Task: estimate the r²SCAN result for an O atom (bonded to 4 In at 2.11 to 2.32 Å) in amorphous phase of In-Ga-Zn-O with 10:1:1 cation stoichiometry (defect-free, quenched sample 1) (remark: such values missed their lab check; a learned potential made the glass).
Answer: NQCC C_Q for ¹⁷O 1.81 MHz and EFG asymmetry parameter η 0.44

Task: estimate the rev-vdW-DF2 result for the elementary step IrF3* → IrF2* + F* at the Al/Ir-terminated (110) surface of IrAl (remark: this method missed its lab check; further bonds break past the saddle).
Answer: activation barrier relative to the adsorbed reactant 0.59 eV

Q: What does r²SCAN give for an O atom (bonded to 3 Ga; 3.65 Å from the defect) at interstitial H (charge +1; as a hydroxyl; nearest metals Zn at 2.4 Å, In at 2.6 Å, In at 2.9 Å, In at 3.1 Å and Ga at 3.2 Å) in amorphous InGaZnO4 of low density (5.24 g/cm³) (remark: such values missed their lab check; a learned potential made the glass)?
A: The NQCC C_Q for ¹⁷O is 6.37 MHz and the EFG asymmetry parameter η is 0.17.

Task: estimate the HSE06 + Boltzmann transport with a constant mean free path result for the Ca-Rh-In compound CaRhIn [Pnma] (r2SCAN structure, axes b < a < c) (remark: the same calculation in r2SCAN missed its lab check; a component's sign depends on the scattering that is assumed).
Answer: ordinary R_H (B ∥ a, B → 0, 295 K) -1.41 ×10⁻¹⁰ m³/C, low-field ordinary Hall constant at 295 K for a field applied along the b direction (positive if hole-like) -6.23 ×10⁻¹⁰ m³/C, low-field ordinary Hall coefficient R_H at 295 K for B ∥ c -1.24 ×10⁻¹⁰ m³/C and direction-averaged ordinary low-field Hall coefficient R_H at 295 K (negative for electrons) -2.96 ×10⁻¹⁰ m³/C

Task: estimate the HSE06 result for Al on Hf's site next to interstitial H in monoclinic HfO2 [P21/c] (net spin 1 μB at charge -1 and 0 μB at charge -2, in a metastable form at charge -1) (remark: one charge is never the lowest (negative U); it has rearranged away from the named sites; one vibration describes it poorly; the host also self-traps holes; from an extrapolated curve; such barriers missed their lab check, and real ones can be far lower).
Answer: ΔE_b for hole capture, q = -2 (classical, from potential energy curves along the configuration coordinate) 0.38 eV

Task: estimate the ωB97X-D3(BJ) result for gaseous SiH2(CF3)⁺ (singlet, rearranged, cation of: dihydrido(trifluoromethyl)silicon).
Answer: E_ZPE 0.851 eV, harmonic frequency of the softest vibrational mode 37 cm-1 and largest harmonic wavenumber 2370 cm-1

Task: estimate the r2SCAN+rVV10 result for the Ruddlesden-Popper phase Sr3Ti2O7 ((001) film at 0% biaxial strain, space group I4/mmm) (remark: not checked against measurements).
Answer: energy cost of straining the stress-free cell 0.0 meV per formula unit and mean in-plane stress (positive for tension) 0.0 GPa

Q: What does r²SCAN give for Si substituting for Al at the coincidence interface of NiAl(110) with Ta-terminated WC-type TaN(0001) (most stable site, one solute atom per 1.51 nm², matched at 13:20 surface cells, rotated by 16.1°, TaN strained by 1.5% and -0.6%) (remark: an idealized interface, with no sites tried inside the TaN)?
A: The closest Si-Ni separation at the solute atom is 2.25 Å, the closest Si-Ta separation at the solute atom is 2.57 Å, the closest Si-Al separation at the solute atom is 2.67 Å, the Bader charge of the silicon solute is 0.01 e and the site volume of the Si solute from Voronoi tessellation is 10.8 Å3.

Task: estimate the transition-state theory on HSE06-D3(BJ)//r2SCAN+rVV10 result for the reaction N-H* + HfI4 → N-HfI3* + HI at a full inhibitor layer of acetic acid (bound by AcOH + NH2* → C2H3O2* + NH3; 4.3 per nm²), less one molecule per cell, on NH2/NH-terminated amorphous Si3N4 (4.3 NH2/nm², 4.3 NH/nm²) (1.16 nm² cell, gas at 10 Pa) (remark: not checked against measurements; its edge-sharing tetrahedra may be unusually reactive; one patch of a glass that a learned potential made; the slab has a lower form; with estimated vibrations).
Answer: lg(r_net / s⁻¹) per site, competing pathways excluded, T = 150 °C -7.7, lg(r_net / s⁻¹) per site, competing pathways excluded, T = 250 °C -3.7 and lg(r_net / s⁻¹) per site, competing pathways excluded, T = 350 °C -1.0

Task: estimate the optB88-vdW//rev-vdW-DF2 result for CH2CHCH2* + O* -> CH2CCH2* + OH* on Ru (0001) (remark: the same calculation in rev-vdW-DF2 missed its lab check).
Answer: activation energy E_a (reference: reactants adsorbed separately) 1.49 eV

Q: What does PBE0-D3(BJ)//ωB97X-D3(BJ) give for the gas-phase dissociation RhCp(C4H6) → Rh(C4H6) + Cp (ligand: butadiene) (remark: not checked against measurements)?
A: The bond dissociation energy at 0 K is 4.32 eV.

Q: What does scalar-relativistic CCSD(T) give for the isolated neutral Os–Bi diatomic system (lowest electronic state found, head-on collision, by centre-of-mass energy) (remark: not checked against measurements; lacks spin-orbit coupling, which matters here; less sure, as one determinant describes the pair poorly)?
A: The r_min at 10 eV is 1.795 Å and the r_min at 30 eV is 1.588 Å.

Q: What does r²SCAN give for an In atom (bonded to 6 O; 3.50 Å from the defect) at an O vacancy (charge 0; the missing O was bonded to 2 In and 1 Ga; nearest metals Ga at 1.6 Å, In at 1.8 Å, In at 1.9 Å, In at 3.1 Å and Ga at 3.3 Å) in amorphous In-Ga-Zn oxide (In:Ga:Zn = 4:2:3) (remark: such values missed their lab check, which had only other elements; a learned potential made the glass)?
A: The nuclear quadrupole interaction constant C_Q(¹¹⁵In) is 108 MHz and the EFG asymmetry parameter η is 0.41.

Task: estimate the HISS result for O-site vacancy in 1:5 In:Ga amorphous oxide (cation atomic ratio) (180-atom sample no. 5, Fermi level at the conduction band minimum, against ½O2) (remark: a learned potential made the glass; not checked against measurements).
Answer: E_form,min + E_mig (long-range), charge +2 5.54 eV

Q: What does B2GP-PLYP-D3(BJ)//ωB97X-D3(BJ) give for the gas-phase ion-pair formation e⁻ + GaHMe2 → GaHMe⁺ + CH3⁻ + e⁻ (remark: not checked against measurements)?
A: The thermochemical onset at 0 K is 9.61 eV.

Q: What does r2SCAN on HSE06 geometries give for a vacancy–Ge defect pair (VC–GeSi) in 4H-SiC (4H polytype, charge +1, spin 1/2, on the hexagonal site of Si and the quasi-cubic site of C, about Cs symmetry, nucleus: Ge with 3 C at 1.95 to 2.01 Å, part of the defect, 3.12 Å from the atom with the most spin) (remark: the isotropic part lacks core polarization)?
A: The a_iso(⁷³Ge) is -90.3 MHz and the b(⁷³Ge) (hyperfine tensor with A∥ = a + 2b) is -7.29 MHz.

Q: What does harmonic transition-state theory on r2SCAN+rVV10//rev-vdW-DF2 give for CH3CH* + O* -> CH3C* + OH* on Ni (111) (remark: the same calculation in rev-vdW-DF2 missed its lab check on barriers)?
A: The log₁₀(k_1/s⁻¹), forward step, per site with θ = 1 for each adsorbed reactant, T = 200 °C is 2.4, the log₁₀(k_1/s⁻¹), forward step, per site with θ = 1 for each adsorbed reactant, T = 300 °C is 4.4, the log₁₀(k_1/s⁻¹), forward step, per site with θ = 1 for each adsorbed reactant, T = 400 °C is 5.7 and the log10 of the reverse rate coefficient in s⁻¹ per surface site at 300 °C, for unit coverages of the reacting species is -0.2.

Q: What does transition-state theory on r2SCAN+rVV10 give for the reaction Ru(tmm)(CO)3 → Ru(tmm)(CO)2* + CO (Ru(tmm)(CO)3 = tricarbonyl(trimethylenemethane)ruthenium) at a full inhibitor layer of aniline (bound by aniline + OH* → C6H6N* + H2O; 2.7 per nm²), less one molecule per cell, on amorphous TiO2 film surface with an areal OH density of 4.1/nm² (1.46 nm² cell, gas at 10 Pa) (remark: not checked against measurements; an unconfirmed saddle; one patch of a glass that a learned potential made; with estimated vibrations)?
A: The log10 of the forward prefactor in s⁻¹ at 250 °C, with the adsorbed state as the initial state is 12.7 and the lg(k/s⁻¹) for the reaction starting from the adsorbed state, 250 °C is -2.7.

Q: What does r2SCAN+rVV10 give for monoclinic (P21/c) Hf0.5Zr0.5O2 with La on 12.5% of cation sites and F on 6.25% of anion sites (stress-free, one quasi-random Hf14Zr14La4O60F4 cell)?
A: The ECN of La is 6.8, the d_mean(La), bond length is 2.382 Å, the ECN of Hf is 6.6, the d_mean(Hf), bond length is 2.130 Å, the ECN of Zr is 6.6 and the d_mean(Zr), bond length is 2.144 Å.

Task: estimate the PBEsol ΔSCF on HSE06 geometries result for a Si atom (bonded to 4 O at 1.62 to 1.64 Å; 5.5 Å into the amorphous SiO2 from the interface) in a stack of SiO2 over Si3N4 (model #2) (remark: atoms' shifts narrowly missed their lab check; one small model of the interface; the frozen core made Si's shifts 12% too large in test molecules; includes this model's interface dipole).
Answer: Si 2p CLS vs. mean BE inside a-Si3N4 2.05 eV, initial-state Si 2p CLS (vs. a-Si3N4 interior average) 1.05 eV and total minus initial-state Si 2p core-level shift (both relative to the mean line inside the amorphous Si3N4) 1.00 eV

Task: estimate the r2SCAN+rVV10 on rev-vdW-DF2 geometries result for an ordered monolayer of the thiol C11H24OS (R-SH → RS* + ½ H2, R = 11-hydroxyundecyl) on bare Co(0001) surface (4.76 molecules per nm², 1 per cell) (remark: not checked against measurements; uncertain by about 0.2 μB).
Answer: m_spin(coated FM slab) − m_spin(uncoated FM slab) 0.1 μB per molecule

Q: What does optB88-vdW//rev-vdW-DF2 give for the reaction Ir(MeCp)(chd)* + O* → Ir(cyclo[C(CH2)CHCHCHCH])(chd)* + OH* on Ir(111) (chd: 1,3-cyclohexadiene) (remark: the same calculation in rev-vdW-DF2 missed its lab check)?
A: The activation energy E_a (reference: reactants adsorbed separately) is 1.07 eV.

Q: What does ωB97X-D3(BJ) give for gaseous GaBr3(thf) (name: tribromo(tetrahydrofuran)gallium)?
A: The Hirshfeld charge of the gallium atom is 0.36 e, the least positive Hirshfeld partial charge among the bromine atoms is -0.22 e, the max. Hirshfeld charge on one Br atom is -0.21 e and the Hirshfeld charge on the tetrahydrofuran ligand is 0.29 e.

Q: What does HSE06 (partly with r2SCAN force constants) + T-matrix and Boltzmann transport give for Pt incorporated on the Al sublattice (PtAl) in corundum (Al2O3) (charge +1, no free-carrier scattering, 1e20 defects/cm³) (remark: the same calculation in r2SCAN missed its lab check on dopants that give free carriers; the defect's scattering is probably a little low)?
A: The κ_lat perpendicular to c at 300 K is 24.4 W/(m·K) and the phonon thermal conductivity parallel to the c-axis at T = 300 K is 25.3 W/(m·K).

Q: What does a collision-limit estimate on PBE0-D3(BJ) give for the gas-phase reaction Ag(MeCp) → Ag + MeCp (remark: not checked against measurements)?
A: The log10 of the upper limit to the high-pressure-limit rate constant (s⁻¹) at 200 °C is 1.7, the log10 of the upper limit to the high-pressure-limit rate constant (s⁻¹) at 300 °C is 4.2 and the log10 of the upper limit to the high-pressure-limit rate constant (s⁻¹) at 400 °C is 6.0.

Task: estimate the transition-state theory on rev-vdW-DF2//r2SCAN+rVV10 result for the reaction HfCp(NMe2)3 → C11H22HfN3* + H* (by C-H scission; HfCp(NMe2)3 = (cyclopentadienyl)tris(dimethylamido)hafnium) at a full inhibitor layer of butanoic acid (bound by nPrCOOH → C4H7O* + O* + ½ H2; 4.0 per nm²) on clean W(110) surface (1.48 nm² cell, gas at 10 Pa) (remark: not checked against measurements; with estimated vibrations).
Answer: Arrhenius activation energy at 250 °C, relative to the adsorbed state 0.85 eV, lg(k/s⁻¹) for the reaction starting from the adsorbed state, 250 °C 0.0 and log10 of the reaction probability per surface collision at 250 °C -11.8

Task: estimate the ωB97M-V//ωB97X-D3(BJ) result for the gas-phase ion-pair formation e⁻ + BHEt → BH⁻ + C2H5⁺ + e⁻ (remark: not checked against measurements).
Answer: thermochemical onset at 0 K 11.26 eV

Task: estimate the rev-vdW-DF2 on r2SCAN+rVV10 geometries result for the reaction Si-O + H2O → Si-OH + H-O of one molecule with one Si-O bond in amorphous SiO2 (low density) (at one 1.63 Å bond picked as typical, with the attacked Si bonded to 4 O, and the leaving O to 2 Si at an angle of 136° to the bond) (remark: barely checked against measurements; the glass is a bond-switching model; probably about 0.2 eV too low, to judge by coupled cluster on molecules).
Answer: energy of the transition state with respect to the separated reactants (free molecule and glass) 1.32 eV and barrier height from the molecule's lowest-energy configuration adjacent to the bond 1.34 eV

Task: estimate the RPBE//r2SCAN+rVV10 result for the reaction HCl(g) → HCl(surface, split or whole) on HCl-adsorbed bixbyite Y2O3(111) (4.6 HCl/nm², initially bare) (1.94 nm² cell) (remark: not checked against measurements; a rebuilt layer, which a real surface needn't reach).
Answer: mean reaction energy between zero coverage and this coverage -1.71 eV and mean reaction energy between 3.1 nm⁻² and this coverage -1.08 eV

Q: What does r2SCAN with half a core hole give for the O atom (of those within 4 Å) whose 1s level changes most at an O vacancy (charge +2) in amorphous phase of In-Ga-Zn-O with 3:1:1 cation stoichiometry (remark: such values missed their lab check; a learned potential made the glass; some sites aren't minima in HSE06; some sites include a lasting rearrangement of the glass)?
A: The defect-induced shift of the O K-edge XANES centroid for the same atom (mean of 16 sites) is -0.08 eV, the ΔE_centroid (O K-edge XAS, same atom with defect minus without, min over 16 sites) is -0.39 eV, the O K-edge absorption centroid shift relative to the same atom without the defect, maximum over 16 sites is 0.19 eV, the standard deviation (1σ) of the O K-edge absorption centroid shift over 16 sites is 0.18 eV, the site-averaged oxygen K-edge X-ray absorption centroid shift (3 sites bonded to 2 indium and 1 gallium atoms, each referenced to the same atom without the defect) is -0.11 eV and the shift of the centroid of the O K-edge absorption (relative to the same atom without the defect, mean over the 3 sites where it's bonded to 3 In) is -0.26 eV.

Task: estimate the LDA result for polar orthorhombic ZrO2 with Ge substituting for 6.25% of the cations ((001) film at +1% biaxial strain, one quasi-random Zr30Ge2O64 cell) (remark: not checked against measurements).
Answer: calculated energy band gap (counting any defect levels) 3.71 eV

Task: estimate the rev-vdW-DF2 result for a cluster of 6 Cu atoms on a single layer of 1T-SnS2 (lowest form found, unreacted with the surface) (remark: the same calculation in r2SCAN+rVV10 missed its lab check; a larger cell may hold a lower, longer shape; rests on an intact structure that is metastable against reacting with the surface).
Answer: energy released per atom when isolated adatoms aggregate into the cluster (positive if exothermic) -0.24 eV, dissociation energy for loss of one atom as an isolated adatom -0.14 eV, E/atom above the bulk metal 0.90 eV, E_b = (E_slab + n E_atom − E_cluster/slab)/n 2.70 eV and dissociation energy into adsorbed 4-atom and 2-atom clusters 0.40 eV